{"compound": "atomic Cl on the stepped Ru(10-15) surface", "system": "1.0 Cl atoms/nm², most stable site", "method": "rev-vdW-DF2", "wavenumber ν̃ of the lowest of three localised chlorine vibrations in a static lattice [cm⁻¹]": 62, "middle of the three vibrational frequencies of Cl (host atoms fixed) [cm⁻¹]": 151, "ν_max(Cl) (highest of 3 modes, fixed host) [cm⁻¹]": 271}
{"compound": "added chlorine atom in amorphous W4N", "system": "in one cell, at the highest saddle of the easiest endless path, with nearby atoms W 2.25, W 2.28, W 2.40, W 2.47 Å away", "method": "r2SCAN meta-GGA", "remark": "a learned potential made the glass; no mode is imaginary here, as the unstable one also moves the host", "wavenumber of the lowest of three localised chlorine modes in a rigid host [cm⁻¹]": 117, "Cl vibrational frequency (host atoms fixed, middle of three modes) [cm⁻¹]": 298, "chlorine vibrational wavenumber in the fixed host (highest of three modes) [cm⁻¹]": 480}